Formula & Symmetry & Method & Remark & Top optical phonon [cm⁻¹] \\
\hline
InGa4As5 & I-4 & DFT-r2SCAN & without LO-TO splitting & 261 \\
Ni$_{3}$Sn$_{4}$ & C2/m, #12 & DFT-HSE06 & without LO-TO splitting & 245 \\